First-principles data

Crystal & System & Method & Remark & Mean Born effective charge Z*_aa of Sc [e] & bb component of the Born effective charge tensor averaged over Sc sites [e] & avg. Sc Born effective charge (BEC, cc component) [e] & Mean Born effective charge Z*_aa of O [e] & bb component of the Born effective charge tensor averaged over O sites [e] & avg. O Born effective charge (BEC, cc component) [e] \\
\hline
anatase TiO2 with 1 Sc for Ti and 1 V for Ti in 16 formula units & lowest arrangement found, stress-free, space group P1, the ideal anatase cell's axes a ≤ b & PBEsol on r2SCAN+rVV10 geometries & not checked against measurements & 4.71 & 4.19 & 4.19 & -3.18 & -3.09 & -2.81 \\
rutile TiO2 with 1 Sc for Ti and 1 P for Ti in 8 formula units & lowest arrangement found, stress-free, space group Cm, the ideal rutile cell's axes a ≤ b & PBEsol on r2SCAN+rVV10 geometries & not checked against measurements & 4.30 & 4.30 & 5.21 & -2.65 & -2.65 & -3.36 \\
perovskite-phase SrTiO3 with 1 scandium substituted for titanium and 1 hydrogen interstitial for every 4 formula units & lowest arrangement found, stress-free, space group P1, pseudocubic axes a ≤ b ≤ c & PBEsol on r2SCAN+rVV10 geometries & not checked against measurements & 5.14 & 3.90 & 5.16 & -3.05 & -2.73 & -2.76 \\